Simulation summary

GaCsCl3 [No. 225]
functional: SevenNet-0 (machine-learned potential)
volume: 29.8 Å³ per atom

WNiSb2 [No. 194]
functional: r2SCAN+rVV10
calculated band gap: 0.00 eV

Pd2ZrO6 [No. 162]
functional: vdW-DF
volume: 12.0 Å³ per atom

ZnNaRb2F6 [No. 225]
functional: PBEsol
remark: without LO-TO splitting
highest zone-center phonon frequency: 442 cm⁻¹

AlCuPt2 [No. 10], under uniaxial strain of +2% in the [001] direction
functional: MACE-MPA-0 (machine-learned potential)
energy relative to the unstrained cell: 2.464 meV/atom
uniaxial stress, positive in tension: 2.732 GPa

HfFe2 [Fd-3m], spins parallel
functional: HSEsol
largest spin moment on one atom: 2.704 μB

CH7P7O4 [No. 7]
functional: r2SCAN+D3(BJ)
lattice constant a: 3.748 Å
lattice constant b: 8.695 Å
lattice constant c: 16.92 Å
density: 1.823 g/cm³
mean distance to the nearest neighbour: 1.486 Å
β of the conventional cell: 97.94 °

ordered BCl1.5I1.5 [No. 174]
functional: r2SCAN+D3(BJ)
formation energy: -0.74 eV per atom

BiAsTe3 [No. 160]
functional: HSE06+D3
volume: 30.7 Å³ per atom

BaBi2 [C2/m]
functional: MACE-MPA-0 (machine-learned potential)
volume: 40.1 Å³ per atom

BiGaIr2Nb2 [No. 122]
functional: HSE12s
elastic constant C13: 143.2 GPa
elastic constant C33: 278.6 GPa
elastic constant C44: 83.89 GPa
Poisson's ratio (Hill average): 0.320
longitudinal speed of sound in a polycrystal: 4.895 km/s
transverse speed of sound in a polycrystal: 2.518 km/s

ordered HgSe0.5S0.5 [No. 115]
functional: RPA@r2SCAN
formation energy: -0.21 eV per atom

MnNi5Ga4 [P4/mmm]
functional: HSE06
remark: doubtful
volume: 12.3 Å³ per atom

PbSrTi2O6 [P4/mmm], at 6 GPa
functional: r2SCAN
lattice constant a: 3.887 Å
lattice constant c: 7.780 Å
density: 6.873 g/cm³
mean distance to the nearest neighbour: 2.100 Å

Sc2Rh4Zn2B [I4/mmm]
functional: r2SCAN
volume: 14.2 Å³ per atom

NbGe2O6 [No. 162]
functional: PBEsol
volume: 10.2 Å³ per atom